N on O's site in amorphous In-Ga-Zn oxide (In:Ga:Zn = 3:1:2) (at an O site originally bonded to Zn at 1.94 Å, Ga at 1.95 Å, Zn at 2.06 Å, In at 2.24 Å, Fermi level at the conduction band minimum, against ½N2 and ½O2) was studied in HSE06 (remark: a learned potential made the glass; not checked against measurements, and a related check on crystals missed; a single hole may be bound too weakly; one site in one model; may include the glass's own relaxation), where its E^f (q = 0) equals 4.69 eV.
Within r2SCAN+rVV10//rev-vdW-DF2, MoNI* on the Mo/N-terminated β-Mo2N(001) surface (remark: the same calculation in rev-vdW-DF2 missed its lab check) is found to have an E_f (vs. Mo(s), HI(g), NH3(g), H2(g)) of -1.56 eV.
Within PBEsol on r2SCAN geometries, a neutral Si vacancy in WSi2 (I4/mmm) (rich limits set by the pure elements or spontaneous vacancies, ignoring other compounds) (remark: not checked against measurements; may not be converged with the cell's size) is found to have a formation energy under W-rich conditions of 1.63 eV and a formation energy under Si-rich conditions of 2.30 eV.
Within HSE06 (relaxed in HSE06), a-InGaZnO (In:Ga:Zn = 1:4:1) with one O atom replaced by N (site: O, original coordination: 3 Ga (1.80, 1.81, 2.03 Å), Fermi level: CBM, reference states: ½N2 and ½O2) (remark: a learned potential made the glass; not checked against measurements, and a related check on crystals missed; one site in one model) is found to have an E^f (q = 0) of 4.71 eV and an E^f (q = -1) of 4.09 eV.